Formula, Space group, Case, Functional, Result
LiRuP, P-62m, -, PET-OMat-S (machine-learned potential), lowest q = 0 optical phonon frequency ν_opt (minus sign if imaginary) 160.0 cm^-1
GeSiCSn, Pmm2, -, DFT-r2SCAN, formation energy per atom 0.45 eV atom⁻¹
Ti1 V1 W2, "P2/m, No. 10", -, PET-OMat-S (machine-learned potential), K0 207 GPa
Ca1 O6 Sr1 Ti2, "P4/mmm, No. 123", -, DFT (LDA), a 5.421 angstrom; unit cell dimension c 3.831 angstrom; crystal density 4.711 g/cm3; average nearest-neighbour interatomic distance 2.074 angstrom
Sc2 Se1 Te2, "R3̄m, No. 166", -, DFT (LDA), lowest q = 0 optical phonon frequency ν_opt (minus sign if imaginary) 61.25 cm^-1
Ga4 Ta3 Zr3, "Amm2, No. 38", -1.6% biaxial strain in the (001) plane, PET-OMat-S (machine-learned potential), volume 17.9 Å3/atom
Au1 Cu1 O2, "R3̄m, No. 166", -, DFT-r2SCAN, DOS near EF (about ±0.2 eV) 0.461 states/eV per atom; Fermi-surface average of vF 3.457 10⁵ m/s
ψ-Au₃In₂, -, -1.2% biaxial strain in the (0001) plane, DFT-PBE, calculated electronic band gap 0.00 eV